Calculated properties

otherwise H-saturated Si(110) surface, band of the antisymmetric stretch of H bonded to B and Ge (one mode per cell) at the reacting site after the step B2H6(g) → BH3* + BH3(g) (at two bonded surface atoms (bare Ge and bare Ge)), cell area 1.3 nm²; rev-vdW-DF2 (remark: not checked against measurements; the product may have lower forms); infrared band strength per cell for out-of-plane polarisation 17 km/mol
wurtzite ZnO in P63mc, Na on Zn's site next to S on O's site, charge 0, spin 1/2, about C3v symmetry, nucleus: Zn with 3 O at 1.93 to 1.96 Å and 1 S at 2.28 Å, 2.28 Å from the atom with the most spin, mean of 3 alike; PBEsol on HSE06 geometries (remark: this charge is never the stable one; not a gapped ground state in this method; the isotropic part lacks core polarization); isotropic part of the zinc-67 hyperfine coupling -6.69 MHz; ⁶⁷Zn anisotropic hyperfine constant b (A∥ = a + 2b) -1.10 MHz
indium gallium oxide (amorphous, 3 In per 1 Ga), O atom (bonded to 3 In; 2.74 Å from the defect) at an O vacancy holding one H (charge +1; as H on metal; the missing O was bonded to 4 In; nearest metals In at 1.9 Å, In at 2.3 Å, In at 2.6 Å, In at 2.8 Å and In at 3.3 Å); HSE06 on r2SCAN geometries (remark: such values missed their lab check; a learned potential made the glass); oxygen-17 quadrupolar coupling C_Q 5.21 MHz
OH-terminated α-Al2O3(0001) with a bridging OH density of 15.3 nm⁻², ordered monolayer of the aminosilane C15H35NOSi (O-H* + R-SiMe2(NMe2) → O-SiMe2R* + HNMe2, R = 11-hydroxyundecyl), areal density 2.04 nm⁻², 2-molecule supercell; rev-vdW-DF2 (remark: this kind of calculation missed its lab check; such changes were mostly too negative); surface-dipole contribution to the work function change on coating (vacuum-level step, no band bending) 0.16 eV
bare Ir(111), C atom (bonded to H and 2 C, and to Ir of the surface; C-C 1.44 to 1.48 Å, C-surface Ir 2.21 Å) of intact adsorbed (1,3-cyclohexadiene)(methylcyclopentadienyl)iridium, coverage 0.98 per nm²; RPBE ΔSCF on r2SCAN+rVV10 geometries (remark: its lab check passed, but had no case like this; partly dissociated, with a bond stretched by over 18%); C 1s BE (vs. EF, one-point calibration to experiment) 284.15 eV
SiH3Cl* → SiH3* + Cl* on the Ni-terminated (100) surface of δ-Ni2Si (b < a < c setting) with 5.7 CO/nm² preadsorbed, surface cell area 1.05 nm²; rev-vdW-DF2 (remark: this method missed its lab check on clean surfaces' barriers; the barrier may be too high, as the path starts above the reactants' lowest state; the layer rearranges into a higher form than its reference, and a lower one may exist; no saddle was found on the path); maximum energy along the proposed reaction path, relative to the gas-phase reactant -0.50 eV; ΔE_max of the proposed path (covered − clean surface, gas-phase reference) 0.74 eV
gallium zinc oxide (amorphous, 1 Ga per 1 Zn), Zn atom (bonded to 4 O; 3.90 Å from the defect) at an O vacancy (charge 0; the missing O was bonded to 2 Ga and 1 Zn; nearest metals Zn at 1.4 Å, Ga at 1.7 Å, Ga at 3.0 Å, Ga at 3.1 Å and Ga at 3.4 Å); HSE06 on r2SCAN geometries (remark: such values missed their lab check; a learned potential made the glass); C_Q(⁶⁷Zn) 36.2 MHz
Ga2O3 glass, one Ne atom, most stable site in a single supercell, center 2.24 Å from the nearest unperturbed host atom, shortest guest–host distance d(Ne–O) = 2.43 Å; rev-vdW-DF2 on r2SCAN+rVV10 geometries (remark: not checked against measurements; a learned potential made the glass); solution energy (relative to the free gas, negative if bound) 0.54 eV
rhombohedral perovskite AlLaO3, N incorporated on the O sublattice next to Sr incorporated on the La sublattice (N_O–Sr_La), q = +2; r2SCAN meta-GGA; net Bader charge of one oxygen atom located 3.8 Å from the centre of the defect -1.58 e; net Bader charge of one oxygen atom located 4.0 Å from the centre of the defect -1.56 e; net Bader charge of one oxygen atom located 4.4 Å from the centre of the defect -1.57 e
perovskite SrHfO3 with 1 Ge for Hf in 8 formula units, stress-free, space group P-1, pseudocubic axes a ≤ b ≤ c, single domain at 0 K and fixed strain; DFT-LDA (remark: the same calculation in r2SCAN+rVV10 missed its lab check; functionals give different space groups); lowest eigenvalue of ε(0) 26.4; median eigenvalue of the static permittivity tensor εs 26.4; largest principal component of the total (electronic + ionic) static dielectric tensor 39.5
interstitial O near the interface of amorphous HfO2 on amorphous In3GaZn2O8, 0.3 Å into the amorphous In3GaZn2O8 from interface 2, bonded to 1 Hf + 1 In + 1 O at charge 0, bonded to 2 Hf + 1 In at charge -2; TASK (remark: one site in one model; not converged with the cell's size; its depth differs with its charge; the same calculation in HSE06 missed its lab check); effective electron correlation energy, U_eff, of the defect in charge state -1 -1.34 eV
gaseous Ru(CO)4(SMe2), name: tetracarbonyl(dimethyl sulfide)ruthenium; binary-encounter-Bethe (BEB) theory on G0W0 levels//ωB97X-D3(BJ) (remark: not checked against measurements); total electron-impact ionization cross section Q_ion(8 eV) 0.0926 Å²; total electron-impact ionization cross section Q_ion(10 eV) 0.913 Å²; total electron-impact ionization cross section Q_ion(12 eV) 2.15 Å²; total electron-impact ionization cross section Q_ion(15 eV) 4.12 Å²; total electron-impact ionization cross section Q_ion(20 eV) 9.73 Å²; total electron-impact ionization cross section Q_ion(30 eV) 18.5 Å²